Simulation summary

- transition state of the gas-phase protolysis Ir(CH2CHCHCH2)Cp + CH3OH → Ir(CH2CHCHCH2)(CH3O) + CpH, via the spin-singlet route: ωB97X-D3(BJ) H-C distance (forming bond) 1.39 Å, H-C Mayer bond order (forming bond) 0.50